Computed values

Task: estimate the PBE0-D3(BJ)//ωB97X-D3(BJ) result for Cl-atom loss on electron ionization of gaseous FeCl(CO) (products: Fe(CO)⁺ + Cl + 2 e⁻) (remark: not checked against measurements).
Answer: E_th (thermochemical, 0 K) 11.53 eV

Q: What does B2GP-PLYP-D3(BJ)//ωB97X-D3(BJ) give for the gas-phase dissociative electron attachment e⁻ + RhCp(CO)(NCMe) → RhCp(NCMe)⁻ + CO (NCMe: acetonitrile) (remark: not checked against measurements)?
A: The E_th (thermochemical, 0 K) is 2.33 eV.

Q: What does PBE0-D3(BJ)//ωB97X-D3(BJ) give for I-atom loss on electron ionization of gaseous FeI2(CO)2 (products: FeI(CO)2⁺ + I + 2 e⁻) (remark: not checked against measurements; a ground state's spin is unsure)?
A: The E_th (thermochemical, 0 K) is 9.88 eV.

Q: What does ωB97M-V//ωB97X-D3(BJ) give for the gas-phase dissociative ionization e⁻ + BCl2(OMe) → BCl(OMe)⁺ + Cl + 2 e⁻ (remark: not checked against measurements)?
A: The E_th (thermochemical, 0 K) is 11.68 eV.

Q: What does PBE0-D3(BJ)//ωB97X-D3(BJ) give for H-atom loss on electron ionization of gaseous WO2H2 (products: WO2H⁺ + H + 2 e⁻) (remark: not checked against measurements)?
A: The E_th (thermochemical, 0 K) is 12.36 eV.

Task: estimate the ωB97M-V//ωB97X-D3(BJ) result for the O-loss channel forming GaO⁻ in DEA to gaseous GaO2 (remark: not checked against measurements).
Answer: E_th (thermochemical, 0 K) 0.43 eV

Q: What does CCSD(T)//ωB97X-D3(BJ) give for the gas-phase dissociative ionization e⁻ + SnMe2(OH) → SnMe2⁺ + OH + 2 e⁻ (remark: not checked against measurements)?
A: The E_th (thermochemical, 0 K) is 10.59 eV.

Task: estimate the B2GP-PLYP-D3(BJ)//ωB97X-D3(BJ) result for the gas-phase dissociative electron attachment e⁻ + GeCl4(NHMe2) → GeCl4⁻ + HNMe2 (remark: not checked against measurements).
Answer: E_th (thermochemical, 0 K) -1.49 eV

Task: estimate the r2SCAN-D4//ωB97X-D3(BJ) result for the dissociative attachment process e + HfHF2 → H⁻ + HfF2 in the gas phase (remark: not checked against measurements; the spin-orbit correction may lower a closed shell slightly too much).
Answer: E_th (thermochemical, 0 K) 2.45 eV

Task: estimate the ωB97M-V//ωB97X-D3(BJ) result for the dissociative (e,2e) reaction of gas-phase SbBr leading to Br⁺ and atomic Sb (remark: not checked against measurements).
Answer: E_th (thermochemical, 0 K) 14.29 eV

Task: estimate the PBE0-D3(BJ)//ωB97X-D3(BJ) result for the gas-phase dissociative electron attachment e⁻ + Mn(MeCp)(CO)3 → Mn(CO)3 + MeCp⁻ (remark: not checked against measurements; the double hybrid and the other functionals disagree).
Answer: E_th (thermochemical, 0 K) 2.86 eV

Q: What does r2SCAN-D4//ωB97X-D3(BJ) give for the gas-phase ion-pair formation e⁻ + Ir(EtCp)(CO)2 → Ir(CO)2⁻ + EtCp⁺ + e⁻ (remark: not checked against measurements; a ground state's spin is unsure)?
A: The E_th (thermochemical, 0 K) is 9.58 eV.

Q: What does r2SCAN-D4//ωB97X-D3(BJ) give for the gas-phase ion-pair formation e⁻ + i-C3F7OCH3 → CH3OCFCF3⁺ + CF3⁻ + e⁻ (parent molecule: heptafluoroisopropyl methyl ether) (remark: not checked against measurements)?
A: The E_th (thermochemical, 0 K) is 9.46 eV.

Q: What does B2GP-PLYP-D3(BJ)//ωB97X-D3(BJ) give for the gas-phase EI fragmentation pathway CH2FCF3 + e⁻ → [CF3]⁺ + CH2F + 2e⁻ (parent molecule: 1,1,1,2-tetrafluoroethane) (remark: this method's mean absolute error is over its lab check's limit)?
A: The E_th (thermochemical, 0 K) is 13.10 eV.

Task: estimate the PBE0-D3(BJ)//ωB97X-D3(BJ) result for the dissociative attachment process e + SnCl3Br → Cl⁻ + SnCl2Br in the gas phase (remark: not checked against measurements).
Answer: E_th (thermochemical, 0 K) -0.07 eV

Task: estimate the ωB97M-V//ωB97X-D3(BJ) result for PF3⁻ formation from RuH(PF3)2 by gas-phase DEA with loss of neutral RuH(PF3) (remark: not checked against measurements).
Answer: E_th (thermochemical, 0 K) 1.86 eV